Simulation summary

Calculations on W substituting for Ti in anti-CdI2-type Ti2O (P-3m1) (1 in 18) with AM05 yield a density of electronic states g(E) within roughly 0.4 eV on either side of the Fermi level of 0.476 states/eV per atom.
Calculations on MoPtNi6 (Fmmm) with DFT-r2SCAN yield a density of electronic states g(E) within roughly 0.4 eV on either side of the Fermi level of 1.149 states/eV per atom.
Calculations on a Ni substitutional on Cu in AlCu4Hf (F-43m, #216) (site fraction 1/16) with DFT (LDA) yield a density of electronic states g(E) within roughly 0.4 eV on either side of the Fermi level of 0.410 states/eV per atom.
Calculations on Li2BaMg2Si2 (R-3m) with r2SCAN+SOC yield a density of electronic states g(E) within roughly 0.4 eV on either side of the Fermi level of 0.111 states/eV per atom.
Calculations on a Se substitutional on O in rutile VO2 (P42/mnm, #136) (site fraction 1/16) with DFT-PBEsol yield a density of electronic states g(E) within roughly 0.4 eV on either side of the Fermi level of 0.501 states/eV per atom, a spin polarisation near the Fermi level of 37.82 %, a cell spin magnetic moment of 3.785 μ_B and a largest atomic spin magnetic moment of 1.034 μ_B.
Calculations on a neutral Au-on-Pt antisite (site 1 of 3) in Pt5AuZn2 (Pbam) (32-atom cell) with DFT-PBEsol yield a density of electronic states g(E) within roughly 0.4 eV on either side of the Fermi level of 0.711 states/eV per atom.
Calculations on Al4Cu2Ni3Pt (P3m1, #156) with r2SCAN+SOC yield a density of electronic states g(E) within roughly 0.4 eV on either side of the Fermi level of 0.471 states/eV per atom.
Calculations on a Si substitutional on As (9-fold site) in Rh6ScAs4 (P-6m2, #187) (site fraction 1/12) with DFT-HSE06 yield a density of electronic states g(E) within roughly 0.4 eV on either side of the Fermi level of 0.382 states/eV per atom.